Computed values

| compound | space group | system | method | electronic DOS in a window of about ±0.4 eV centered on the Fermi energy [states/eV per atom] |
|---|---|---|---|---|
| Sc4Ru2ZnGa | R-3m | Ag substituting for Zn, 1 in 4 | r²SCAN | 0.516 |